DFT results

At the HSE06 level, Pb substituting for Ta in TaMo6 (R-3) (1 in 5) shows a substitution energy of 3.04 eV. According to PBEsol, a neutral Ge vacancy in BaAuAl2Ge (I4mm) (25-atom cell) has a N(E) within ~0.4 eV of E_F of 0.437 states/eV per atom.